DFT-PBEsol gives RbAg5Se3 (space group P4/nbm) (crystal structure from r2SCAN) (remark: its Fermi surface is small, so slight doping could change this greatly) a mean Fermi velocity of 2.80 ×10⁵ m/s.
ωB97M-V//ωB97X-D3(BJ) predicts that the gas-phase dissociation WOCl4(OMe2)⁺ → WOCl3(OMe2)⁺ + Cl (remark: not checked against measurements) has a dissociation energy at 0 K of 0.44 eV.
B2GP-PLYP-D3(BJ)//ωB97X-D3(BJ) gives the dipolar dissociation (DD) channel e + Si(CF3)F → F⁻ + [Si(CF3)]⁺ + e (gas phase, rearranged cation) (remark: not checked against measurements) a thermochemical threshold energy at 0 K of 9.39 eV.
PBE0-D3(BJ)//ωB97X-D3(BJ) gives gaseous OsI3 (name: osmium triiodide) (remark: not checked against measurements) a vertical ionization energy of 8.08 eV, an adiabatic ionization energy of 7.91 eV and an adiabatic electron affinity of 3.10 eV.